With LAK on r2SCAN geometries, we obtain for an In atom (neighbours O at 2.02, 2.16, 2.20 and 2.38 Å; nearest metal In at 3.11 Å; 2.03 Å from the defect) with the most spin in its sphere at an O vacancy (charge +1; the missing O was bonded to 3 In and 1 Zn; nearest metals In at 1.6 Å, In at 2.0 Å, In at 2.8 Å, Zn at 2.8 Å and Zn at 3.3 Å) in amorphous InGaZnO4 of low density (5.24 g/cm³) (remark: a learned potential made the glass; this form is never the stable one in HSE06) a s-orbital spin population in the atom's PAW sphere of 0.065 electrons, a p component of the local spin magnetization in the PAW sphere of 0.065 electrons and a l = 2 spin population in the atom's PAW augmentation sphere of 0.006 electrons.
With LAK on r2SCAN geometries, we obtain for a Zn atom (neighbours O at 1.93, 2.02, 2.04, 2.05 and 2.28 Å; nearest metal Ga at 2.67 Å; 5.21 Å from the defect) at an O vacancy holding one H (charge 0; as H on metal; the missing O was bonded to 1 In, 1 Ga and 1 Zn; nearest metals In at 1.9 Å, Zn at 2.1 Å, Ga at 2.3 Å, In at 3.3 Å and In at 3.4 Å) in amorphous InGaZnO_x (In/Ga/Zn molar ratio 2/3/1) (remark: a learned potential made the glass; it may ionize in a larger cell; this form is never the stable one in HSE06) a s-orbital spin population in the atom's PAW sphere of 0.003 electrons, a p component of the local spin magnetization in the PAW sphere of 0.003 electrons and a l = 2 spin population in the atom's PAW augmentation sphere of 0.001 electrons.
With LAK on r2SCAN geometries, we obtain for an O atom (neighbours Ga at 1.88 Å (which has 4 O), Ga at 1.91 Å (4 O), Ga at 1.93 Å (3 O); 2.57 Å from the defect) at an O vacancy (charge +1; the missing O was bonded to 2 Ga and 1 Zn; nearest metals Zn at 1.9 Å, Ga at 1.9 Å, Ga at 2.5 Å, Ga at 3.1 Å and Ga at 3.2 Å) in amorphous Ga-Zn oxide (Ga:Zn = 2:1) (remark: a learned potential made the glass; this form is never the stable one in HSE06) a s-orbital spin population in the atom's PAW sphere of 0.013 electrons and a p component of the local spin magnetization in the PAW sphere of 0.069 electrons.
With HSE06 on r2SCAN geometries, we obtain for a Ga atom (neighbours O at 1.85, 1.88, 1.88 and 1.94 Å; nearest metal Ga at 2.89 Å; 2.43 Å from the defect) at interstitial H (charge 0; as H on metal; nearest metals Zn at 1.8 Å, Ga at 2.4 Å, Ga at 2.6 Å, Ga at 3.1 Å and Ga at 3.3 Å) in amorphous In-Ga-Zn oxide (In:Ga:Zn = 1:3:2) (remark: a learned potential made the glass; this form is never the stable one in HSE06) a s-orbital spin population in the atom's PAW sphere of -0.002 electrons, a p component of the local spin magnetization in the PAW sphere of -0.001 electrons and a l = 2 spin population in the atom's PAW augmentation sphere of 0.003 electrons.
With LAK on r2SCAN geometries, we obtain for a Zn atom (neighbours O at 1.90, 1.94 and 2.00 Å; nearest metal Ga at 2.85 Å; 1.85 Å from the defect) with the most spin in its sphere at an O vacancy (charge +1; the missing O was bonded to 1 Ga and 3 Zn; nearest metals Zn at 1.8 Å, Zn at 1.8 Å, Zn at 2.1 Å, Ga at 2.7 Å and In at 3.5 Å) in amorphous InGaZnO_x (In/Ga/Zn molar ratio 1/2/1) (remark: a learned potential made the glass; it may ionize in a larger cell; this form is never the stable one in HSE06) a s-orbital spin population in the atom's PAW sphere of 0.056 electrons, a p component of the local spin magnetization in the PAW sphere of 0.047 electrons and a l = 2 spin population in the atom's PAW augmentation sphere of 0.009 electrons.
Calculations on a Ga atom (neighbours O at 1.83, 1.84 and 1.97 Å; H at 1.61 Å; nearest metal Zn at 2.93 Å; 1.61 Å from the defect) at an O vacancy holding one H (charge 0; as H on metal; the missing O was bonded to 1 In, 1 Ga and 2 Zn; nearest metals Ga at 1.8 Å, Zn at 2.3 Å, In at 2.5 Å, Zn at 2.5 Å and Ga at 3.4 Å) in amorphous InGaZnO_x (In/Ga/Zn molar ratio 1/1/2) with HSE06 on r2SCAN geometries (remark: a learned potential made the glass; this form is never the stable one in HSE06) yield a s-orbital spin population in the atom's PAW sphere of 0.019 electrons, a p component of the local spin magnetization in the PAW sphere of 0.025 electrons and a l = 2 spin population in the atom's PAW augmentation sphere of 0.003 electrons.
Calculations on an O atom (neighbours Zn at 2.10 Å (which has 5 O), In at 2.14 Å (5 O), In at 2.17 Å (5 O), In at 2.19 Å (5 O); 3.12 Å from the defect) at an O vacancy (charge +1; the missing O was bonded to 2 In and 2 Zn; nearest metals In at 2.0 Å, Zn at 2.4 Å, In at 2.5 Å, Zn at 2.7 Å and Zn at 2.8 Å) in amorphous In-Zn-O with In:Zn = 1:3 with HSE06 on r2SCAN geometries (remark: a learned potential made the glass; it may ionize in a larger cell; this form is never the stable one in HSE06) yield a s-orbital spin population in the atom's PAW sphere of 0.005 electrons and a p component of the local spin magnetization in the PAW sphere of 0.045 electrons.
Calculations on an O atom (neighbours Ga at 1.87 Å (which has 4 O), Zn at 2.13 Å (4 O), In at 2.20 Å (5 O), In at 2.26 Å (4 O); 2.77 Å from the defect) at an O vacancy (charge +1; the missing O was bonded to 2 In and 1 Zn; nearest metals In at 2.1 Å, In at 2.3 Å, Zn at 2.3 Å, In at 3.0 Å and In at 3.2 Å) in amorphous InGaZnO_x (In/Ga/Zn molar ratio 2/1/3) with LAK on r2SCAN geometries (remark: a learned potential made the glass; this form is never the stable one in HSE06) yield a s-orbital spin population in the atom's PAW sphere of 0.007 electrons and a p component of the local spin magnetization in the PAW sphere of 0.054 electrons.
Calculations on an O atom (neighbours Ga at 1.85 Å (which has 3 O), Ga at 1.86 Å (4 O), Ga at 1.94 Å (4 O); 1.86 Å from the defect) at an O vacancy (charge +1; the missing O was bonded to 3 Ga; nearest metals Ga at 1.6 Å, Ga at 1.9 Å, Ga at 2.4 Å, Zn at 3.5 Å and Zn at 3.7 Å) in amorphous Ga-Zn oxide (Ga:Zn = 1:2) with HSE06 on r2SCAN geometries (remark: a learned potential made the glass; this form is never the stable one in HSE06) yield a s-orbital spin population in the atom's PAW sphere of 0.009 electrons and a p component of the local spin magnetization in the PAW sphere of 0.062 electrons.
With r2SCAN, we obtain for a Zn atom (neighbours O at 1.86, 1.91 and 1.92 Å; nearest metal Zn at 2.98 Å; 2.32 Å from the defect) at an O vacancy (charge +1; the missing O was bonded to 1 In, 1 Ga and 2 Zn; nearest metals Ga at 1.9 Å, Zn at 2.0 Å, Zn at 2.3 Å, In at 2.8 Å and Ga at 3.5 Å) in amorphous In-Ga-Zn oxide (In:Ga:Zn = 1:3:6) (remark: a learned potential made the glass; this form is never the stable one in HSE06) a s-orbital spin population in the atom's PAW sphere of -0.002 electrons, a p component of the local spin magnetization in the PAW sphere of 0.002 electrons and a l = 2 spin population in the atom's PAW augmentation sphere of 0.009 electrons.
With HSE06 on r2SCAN geometries, we obtain for an H atom (neighbours In at 1.84 Å (which has 5 O), In at 1.96 Å (4 O); nearest O at 2.79 and 2.80 Å) at an O vacancy holding one H (charge 0; as H on metal; the missing O was bonded to 3 In; nearest metals In at 2.0 Å, In at 2.1 Å, In at 2.1 Å, Ga at 3.5 Å and In at 3.8 Å) in amorphous InGaZnO_x (In/Ga/Zn molar ratio 3/1/1) (remark: a learned potential made the glass; it may ionize in a larger cell; this form is never the stable one in HSE06) a s-orbital spin population in the atom's PAW sphere of 0.024 electrons.
With HSE06 on r2SCAN geometries, we obtain for an O atom (neighbours Zn at 2.09 Å (which has 5 O), Zn at 2.14 Å (5 O), In at 2.22 Å (6 O), In at 2.25 Å (5 O); 2.76 Å from the defect) at an O vacancy holding one H (charge 0; as H on metal; the missing O was bonded to 3 In; nearest metals In at 2.0 Å, In at 2.0 Å, In at 2.7 Å, In at 3.4 Å and In at 3.5 Å) in amorphous In-Zn-O with In:Zn = 2:1 (remark: a learned potential made the glass; it may ionize in a larger cell; this form is never the stable one in HSE06) a s-orbital spin population in the atom's PAW sphere of 0.005 electrons and a p component of the local spin magnetization in the PAW sphere of 0.045 electrons.